First-principles data

Within hybrid DFT (HSE06), gold in an interstitial position (Au_i) in bixbyite indium oxide (remark: a lower state may be missing; a further charge may be stable; a charge may not be stable; the carriers may be the host's own; this method missed its lab check) is found to have a highest stable defect charge state of 4 e.